Simulation summary

formula & symmetry & theory & average spin splitting at the Fermi level (r2SCAN) [meV] \\
\hline
hexagonal LaPtSi & P$\bar{6}$m2 & r²SCAN with spin-orbit coupling & 163 \\
CsAgBi3 & I4mm & r²SCAN with spin-orbit coupling & 265 \\
orthorhombic Zr$_3$W$_2$NiSi$_3$ & Amm2 & r²SCAN with spin-orbit coupling & 102 \\